Simulation summary

Q: What does DFT-PBEsol give for NaCl-type hafnium carbide(110) surface (thickness t = 6.5 Å)?
A: The surface energy is 3.82 J m⁻².
When HfC (phase not stated) is measured, the mean surface energy is 2.13 J/m² (1723 K, multiphase equilibrium).

Task: estimate the PET-OMat-S (machine-learned potential) result for zinc-blende CdS in F-43m.
Answer: B0 54 GPa
In experiments on CdS (P63mc), the bulk modulus is 59 GPa.

Task: estimate the PW91 result for the (10-10) surface of ruthenium (Ru) (thickness t = 7.0 Å).
Answer: calculated band gap 0.00 eV
As measured, bulk Ru (hexagonal, P63/mmc) has a band gap of 0 eV (a metal, no gap).

Task: estimate the DFT-PBE result for trigonal TiSiC₂(11-20) surface in P3m1, no. 156 (thickness t = 4.8 Å).
Answer: surface energy 2.09 J m⁻²

Q: What does PBE+D3(BJ) give for Te-site Sb in trigonal ReMoS₃Te in P3m1, no. 156 (1/4 substitution)?
A: The lattice constant a is 3.184 Å, the unit-cell parameter c is 12.59 Å, the mean distance between the dopant and its 3 nearest neighbours is 2.793 Å and the relative variation of the volume per atom is 0.087 %.

Q: What does DFT-r2SCAN give for orthorhombic Ti₂NbHf₂C₅(010) surface in Imm2, no. 44 (thickness t = 4.5 Å) (remark: doubtful: it includes the strain energy of another functional's geometry)?
A: The surface energy is 1.87 J m⁻².

Task: estimate the DFT-PBE result for In4GaP2As3 in Imm2.
Answer: lattice constant a 4.249 Å, b 4.250 Å, unit-cell parameter c 30.07 Å, crystal density 4.990 g/cc, average nearest-neighbor distance 2.583 Å and shortest interatomic contact 2.528 Å

Q: What does LDA+SOC give for a (0001) film of Mg3Au (about 8 Å thick, with Hg for the outermost Mg)?
A: The density of electronic states g(E) within roughly 0.2 eV on either side of the Fermi level is 0.399 states/eV per atom.

Q: What does vdW-DF-cx give for monoclinic ordered Hf₀.₅Ti₀.₅H in Pm, no. 6?
A: The ΔHf is -0.44 eV atom⁻¹.

Task: estimate the DFT-PBEsol result for Se-site As in trigonal ordered Cd₀.₅Hg₀.₅Se₀.₂₅Te₀.₇₅ in P3m1, no. 156 (1/4 substitution).
Answer: lattice constant a 4.505 Å, unit-cell parameter c 14.86 Å, mean distance between the dopant and its 4 nearest neighbours 2.583 Å and relative variation of the volume per atom -0.498 %

Task: estimate the r2SCAN+rVV10 result for rhombohedral ordered In₀.₅Ga₀.₅Se in R3m, no. 160.
Answer: electron effective mass m* 0.11 mₑ

Task: estimate the DFT-PBEsol result for a (110)-oriented film of aluminum phosphide (AlP) (roughly 12 Å in thickness, outermost P sites occupied by N).
Answer: ionization potential 4.83 eV

Q: What does DFT-PBEsol give for S-site N in orthorhombic ordered MgS₀.₂₅Se₀.₂₅Te₀.₅ in Amm2, no. 38 (1/4 substitution)?
A: The substitutional energy is 3.00 eV.

Q: What does DFT-PBE give for orthorhombic NiCoSi₄(100) surface in Pmmn, no. 59 (thickness t = 7.6 Å)?
A: The surface energy is 1.48 J m⁻².

Task: estimate the DFT-PBE result for trigonal AlIn₂P₂As(11-20) surface in P3m1, no. 156 (thickness t = 8.3 Å).
Answer: surface energy 0.52 J m⁻²

Task: estimate the WC result for CuPt-ordered InAs₀.₅Sb₀.₅(11-20) surface (thickness t = 4.5 Å).
Answer: E_vac − E_CBM 3.56 eV